Calculated properties

Compound; Symmetry; System; Theory; Remark; Result
K5Hf3Ti4Te14; P-3m1; -; DFT-r2SCAN; -; volume 31.2 Å³ per atom
BaFe2O3(OH)2·9H2O; P-1; -; r2SCAN+U+rVV10; -; formation energy -1.26 eV per atom
Ga1 Ge1 N3 Zn1; Pna2_1; -; DFT-r2SCAN; -; magnetic moment 0.00 μB per atom
Cu2 Ni1 O5 Zn1; R-3m; -; r2SCAN+U; the magnetic order is undecided; magnetic moment 0.22 μB per atom
Mg3 O4 V1; P2/c; double counting: following, bands: r2scan, kelvin: 600; r2SCAN+DMFT at 600 K, paramagnetic; -; "paramagnet's largest lasting local moment along one axis by DMFT 2.91 μB; largest instantaneous local moment along one axis by DMFT 2.98 μB"
MgFeCo2; R-3m; -; DFT-r2SCAN; -; formation energy 0.06 eV per atom
Fe6 Mn1 Si1; Cmmm; -; DFT-r2SCAN; -; volume 11.6 Å³ per atom
D03 Ta3W; -; -; DFT-r2SCAN; -; "density 17.36 g/cm³; energy above competing phases 24 meV/atom; cohesive energy 8.00 eV/atom; states at Fermi level 0.98 per eV per atom"
Bi1 Cd1 Na1; F-43m; -; vdW-DF-cx; -; volume 29.7 Å³ per atom
Mg1 O6 W2; Pbcn; -; r2SCAN+U; -; calculated least direct gap 1.87 eV
Hf1 Mo1 O5; P2_1/c; -; r2SCAN+rVV10; -; magnetic moment 0.00 μB per atom
Mg1 Na6 Si8; Pa-3; -; DFT-HSE06; -; calculated band gap 2.30 eV
Mn1 O6 Sr4; R-3c; -; r2SCAN+U; -; formation energy -2.83 eV per atom
pyroxene CaNiGe2O6; -; -; DFT-r2SCAN; -; "density 4.81 g/cm³; energy above competing phases 9 meV/atom; cohesive energy 5.22 eV/atom"
Ni1 O3 Pd2; Pmna; -; r2SCAN+U; -; volume 12.0 Å³ per atom
Al1 Cs1 F6 Mg1; Imma; -; G₀W₀@r2SCAN, before the exciton; -; calculated band gap by G0W0, before the exciton 12.11 eV
Cr1 Mo1 O3; P2/c; (010) surface; r2SCAN+U; -; surface energy 1.78 J/m²
Mg1 Ni1 O4 Zr1; P4/nmm; -; r2SCAN+U; -; "density 5.27 g/cm³; energy above competing phases 172 meV/atom"
TaFe2; Fd-3m; (111) surface; DFT-r2SCAN; -; surface energy 2.93 J/m²
As2 Te6; I2_13; NM calculation; r2SCAN+rVV10; -; formation energy 0.18 eV per atom
TaAs (tantalum monoarsenide); I4_1md; -; DFT-r2SCAN; -; magnetic moment 0.00 μB per atom
C1 Mn1 Re1; P6_3mc; -; DFT-r2SCAN; -; "largest atomic moment 1.25 μB; magnetisation 0.00 T; size of the spin polarisation at Fermi level 0.00 %; lead of parallel spins over the best other order -21 meV per magnetic atom"
Cr1 Pt8 W3; Pmmm; -; DFT-r2SCAN; -; "largest atomic moment 3.07 μB; lead of parallel spins over the best other order -277 meV per magnetic atom"
Cu2 Mo1 O6 Pt1; C2; NM calculation; DFT-r2SCAN; -; "density 6.18 g/cm³; cohesive energy 4.76 eV/atom"